Computed values

DFT (PBEsol) run on trigonal Zn4SSe3 [#156], P = 4.5 GPa finished: atomic volume = 20 A^3/atom